Br on Se's site in cristobalite-like GeSe2 (space group I-42d) was studied in DD-RSH-CAM, where its distance from the Br atom to its nearest neighbour, Ge (charge +1) equals 2.51 Å, its displacement of the Br atom from the lattice site (charge +1) equals 0.17 Å, its distance from the Br atom to its nearest neighbour, Ge (charge -1) equals 2.30 Å and its displacement of the Br atom from the lattice site (charge -1) equals 0.26 Å. Within DFT-HSE06, Br substituting for Se in alpha-germanium(II) selenide (space group Pnma) is found to have a distance from the Br atom to its nearest neighbour, Ge (charge +1) of 2.63 Å, a displacement of the Br atom from the lattice site (charge +1) of 0.13 Å, a distance from the Br atom to its nearest neighbour, Ge (charge -1) of 2.55 Å and a displacement of the Br atom from the lattice site (charge -1) of 0.15 Å.